Calculated properties

Within r2SCAN+rVV10 with HSE06 band edges, the Fe₄N (100) [Pm3̄m]/Bi₂GeO₅ (100) [Cmc2₁] interface (remark: this method failed a lab check: a barrier's change between two metals on one substrate) is found to have a hole barrier of 2.33 eV.
a film of crystalline Ti₃TaC₄ on a-ZrO₂, with 4.5 interfacial O atoms per nm² was studied in r2SCAN with HSE06 band edges (remark: a learned potential made the glass; doubtful), where its hole barrier equals 4.215 eV.
Within r2SCAN with HSE06 band edges, a film of MoNb on a-HfO₂ (remark: a learned potential made the glass; doubtful) is found to have a hole barrier of 4.061 eV.
a film of crystalline VN on a-Al₂O₃ was studied in r2SCAN with HSE06 band edges (remark: a learned potential made the glass; doubtful), where its hole barrier equals 4.323 eV.
Within r2SCAN with HSE06 band edges, a film of crystalline Zr₃Lu on a-Al₂O₃, with 2 interfacial O atoms per nm² (remark: a learned potential made the glass; doubtful) is found to have a hole barrier of 4.862 eV.
Within r2SCAN with hybrid band edges, the a-In₀.₆Si₀.₄O₁.₄₆N₀.₁₆/4H-SiC interface (remark: a learned potential made the glass) is found to have a hole barrier of 2.286 eV.
a film of crystalline Mo₃HfC₄ on a-HfO₂, with 7 interfacial O atoms per nm² was studied in r2SCAN with HSE06 band edges (remark: a learned potential made the glass; doubtful), where its hole barrier equals 3.619 eV.
Within r2SCAN+rVV10 with HSE06 band edges, the Al (111)–single-layer PbI₂ interface (remark: this method failed a lab check: a barrier's change between two contacts, against spectra) is found to have a hole barrier of 2.657 eV.
a film of Bi on a-ZrO₂ was studied in r2SCAN with HSE06 band edges (remark: a learned potential made the glass; doubtful), where its hole barrier equals 3.555 eV.
the a-Al₀.₉Hf₀.₁O₁.₁₃N₀.₂₈/GaN interface was studied in r2SCAN with hybrid band edges (remark: a learned potential made the glass), where its hole barrier equals 0.602 eV.
Within r2SCAN with HSE06 band edges, a film of crystalline Ti₃NbC₄ on a-ZrO₂ (remark: a learned potential made the glass; doubtful) is found to have a hole barrier of 3.589 eV.
Within r2SCAN with hybrid band edges, the a-Zr₀.₇Zn₀.₃O₁.₇/4H-SiC interface (remark: a learned potential made the glass) is found to have a hole barrier of 2.022 eV.
the a-Nb₀.₉Zr₀.₁O₂.₄₅/4H-SiC interface was studied in r2SCAN with hybrid band edges (remark: a learned potential made the glass), where its hole barrier equals 2.399 eV.
Within r2SCAN with hybrid band edges, amorphous P0.9Tb0.1O2.4 on GaN (remark: a learned potential made the glass; 4f levels left out) is found to have a hole barrier of 0.846 eV.
a film of Rh₃Ru on a-HfO₂ was studied in r2SCAN with HSE06 band edges (remark: a learned potential made the glass; doubtful), where its hole barrier equals 3.35 eV.
largely disordered Pb on amorphous Al2O3 with 4.5 O/nm² between them was studied in r2SCAN with HSE06 band edges (remark: a learned potential made the glass; doubtful), where its hole barrier equals 3.337 eV.